Calculated properties

Task: estimate the r²SCAN+U result for monoclinic Na₁₄Cu₇Ti₅Sn₂O₂₈ (C2/m) (remark: the magnetic order is undecided).
Answer: net magnetic moment μ 0.12 Bohr magnetons per atom

Task: estimate the r²SCAN result for trigonal ordered Ta₀.₅Nb₀.₅N (P3̄m1).
Answer: net magnetic moment μ 0.00 Bohr magnetons per atom

Q: What does r²SCAN+rVV10 give for monoclinic K₃Bi₂InS₆ (C2/m)?
A: The net magnetic moment μ is 0.00 Bohr magnetons per atom.

Q: What does r²SCAN give for cubic SrNiH₃ (Pm3̄m)?
A: The net magnetic moment μ is 0.00 Bohr magnetons per atom.